MS1 run on monoclinic Cu4Y3Si2(001) surface (C2/m, #12), 7.7 Å thick layer finished: mean density of states in a window of roughly ±0.2 eV centred on EF = 0.475 states/eV per atom